Calculated properties

* ZrRhZnIn (space group F-43m): PBEsol E_form -0.50 eV/atom
* Sr2Rh2Ga3 (space group C2/m, no. 12), copper atom occupying a rhodium lattice site (Cu_Rh), 1 out of 8: r2SCAN (remark: doubtful: the cells may differ in a second way, such as a distortion that only some of them made, so their differences needn't come from the stated change) length of lattice vector a 11.18 angstrom, b-axis length 3.975 angstrom, c lattice constant 7.689 angstrom
* NpAl2 (space group Fd-3m, no. 227), neutral nitrogen interstitial (N_i), 24 atoms/cell: TASK (remark: doubtful: the cells may be in different spin or electronic states, so their differences needn't come from the stated change) density of states N(E) averaged over approximately EF ± 0.4 eV 0.977 states/eV per atom, DOS spin polarization near EF 52.09 %, net μ_spin per cell 30.88 Bohr magnetons, maximum local spin moment 3.924 Bohr magnetons
* TiMo3Se8 (space group P-6m2, no. 187), neutral native titanium interstitial (Ti_i), 36 atoms per supercell, pure elements as reference: PET-OMAD-S (machine-learned potential) (remark: doubtful: it includes the strain energy of another functional's geometry) energy of formation -1.27 eV
* Na2SrCoO4 (space group I-4, no. 82), (100) face, slab thickness = 11.4 Å: r2SCAN magnetization M 0.38 μ_B/atom
* Na2CuF4 (space group P21/c, no. 14), (010) face, slab thickness = 9.2 Å: PBEsol ionization potential 5.43 eV
* CaIrPtSi2 (space group P4/nmm, no. 129): PBEsol (remark: without LO-TO splitting) top zone-centre optical mode 431 cm^-1
* V5WRu4 (space group P4/mmm): PBEsol mean atomic volume 13.3 Å^3/atom
* Mo3Co3Al2 (space group R32), (10-10) surface, 4.0 Å film: optB88-vdW calculated band gap 0.00 eV
* Ba2SiS4 (space group Ama2): r2SCAN mean atomic volume 28.6 Å^3/atom
* Sc2VC2 (space group C2/c, no. 15): r2SCAN density of states N(E) averaged over approximately EF ± 0.2 eV 0.478 states/eV per atom
* HfTi3Si4 (space group Pmc21, no. 26): PBEsol E_form -0.85 eV/atom
* Mg2Pd3Cu3 (space group Pmmm, no. 47), neutral copper antisite on the magnesium site (Cu_Mg), 32 atoms per supercell, pure elements as reference: r²SCAN+D3(BJ)-ATM energy of formation 1.21 eV
* Ti3Ni2 (space group P4/mmm): PBEsol density of states N(E) averaged over approximately EF ± 0.2 eV 1.236 states/eV per atom, Voigt–Reuss–Hill shear modulus 37.92 GPa, E_Hill 105.3 GPa, elastic constant C11 191.3 GPa, elastic constant C12 139.6 GPa, elastic constant C13 144.2 GPa
* Sn5Se5S (space group C2/m, no. 12), (100) face, slab thickness = 6.1 Å: PET-MAD-S 1.6 (machine-learned potential) surface energy σ 0.59 J/m2
* RbKBi2O4 (space group C2, no. 5): HSE06 minimum distance between any two atoms 2.064 angstrom
* Ga2AlN2As (space group Pm, no. 6): r²SCAN+D3(BJ)-ATM+SOC density of states N(E) averaged over approximately EF ± 0.4 eV 0.064 states/eV per atom
* wurtzstannite copper zinc tin sulphide, silver atom occupying a zinc lattice site (Ag_Zn), 1 out of 4: r²SCAN+D3(BJ)+SOC (remark: doubtful: it includes the strain energy of another functional's geometry) substitutional energy 1.67 eV
* KAgInCl6 (space group C2, no. 5): PBEsol E_form -1.10 eV/atom
* Ti3Ir2NiGa3 (space group P-62m): PBEsol elastic constant C33 271.2 GPa, elastic constant C44 101.4 GPa, Poisson's ratio (Voigt–Reuss–Hill average) 0.289, longitudinal acoustic velocity (polycrystalline average) 5.534 km s⁻¹, polycrystalline transverse sound velocity 3.014 km s⁻¹, Debye temperature from elastic constants 412.3 K
* BaAgAl2 (space group C2/m, no. 12): BEEF-vdW density of states N(E) averaged over approximately EF ± 0.4 eV 0.698 states/eV per atom
* Au5In2 (space group C2/c, no. 15), (001) face, slab thickness = 11.3 Å: r2SCAN workfunction 4.43 eV
* TaZn8 (space group I4/mmm): PET-OMat-S (machine-learned potential) lowest Γ-point phonon frequency excluding acoustic modes (imaginary reported as negative) 69.61 cm^-1
* NbPt2 (space group Immm), Cd substituting for Nb, 1 in 9: PBEsol substitutional energy 2.36 eV